DFT results

compound & symmetry & case & expt. & method & result \\
\hline
hexagonal MoRu & P$\bar{6}$m2 & - & Mo0.5Ru0.5 (alloy): band gap 0 eV (a metal, no gap) & LDA & calculated electronic band gap 0.00 eV \\
WSSe & - & sheet, +2% biaxial strain in its plane & - & HSE06 & calculated min. direct gap 1.894 eV \\